Computed values

[DFT-r2SCAN] ordered Mg2.5Zn0.5Au2 (space group P4/mmm): Im ε_inter at ħω = 0.5 eV = 77, Im ε_inter at ħω = 0.75 eV = 35, Im ε_inter at ħω = 1 eV = 36, Im ε_inter at ħω = 1.25 eV = 41, Im ε_inter at ħω = 1.5 eV = 36, Im ε_inter at ħω = 2 eV = 11
[r2SCAN+rVV10] SnCl4·8H2O (space group C2/c): E_f = -1.12 eV per atom
[DFT-r2SCAN] Pd6Cu5Ga (space group Cmmm): mean ε2 over 800–2500 nm (interband only, no Drude term) = 29
[DFT-r2SCAN] GdZn3 (space group Cmcm): average net Bader charge per Gd atom = 1.43 e, average net Bader charge per Zn atom = -0.48 e
[DFT-r2SCAN] CeRhAsN (space group P4/nmm): average volume per atom = 17.2 Å³/atom
[DFT-r2SCAN] Ca4GaSn3 (space group Pmm2): free-carrier plasma energy without interband screening = 2.38 eV, smallest principal Drude plasma energy ħω_p = 0.95 eV, lowest plasmon energy = 12.17 eV, fraction of incident sunlight absorbed by an opaque specimen = 56 %, visible transmittance T_vis at a film thickness of 10 nm = 25 %, hyperbolic bandwidth = 0.60 eV
[r2SCAN+rVV10] Ca5YTe6 (space group C2/m): free-carrier plasma energy without interband screening = 2.59 eV, lowest plasmon energy = 1.03 eV, width of the transparency window above the plasmon = 1.87 eV, fraction of incident sunlight absorbed by an opaque specimen = 75 %, visible transmittance T_vis at a film thickness of 10 nm = 87 %, hyperbolic bandwidth = 0.00 eV
[r2SCAN shifted to the HSE06 gap] Ta2Ir2SnGe (space group Pm): long-wavelength index of refraction = 3.92, high-frequency dielectric constant ε_∞ = 15.4, n(589 nm) = 4.68, long-wavelength birefringence = 0.004, birefringence value (Δn) at λ = 589 nm = 0.024, direct absorption onset at α = 1 μm⁻¹ = 2.29 eV